Simulation summary

Compound & Space group & Theory & Result & expt. \\
\hline
PI3 & P63 & HSE06+D3 & calculated least direct gap 2.71 eV; density 4.59 g/cm³; energy above competing phases 14 meV/atom & density = 4.18 g/cm³ (hexagonal, X-ray density) \\
NaCl$_3$ & P2$_1$2$_1$2$_1$, orthorhombic & r2SCAN & net magnetic moment 0.00 μB per atom & - \\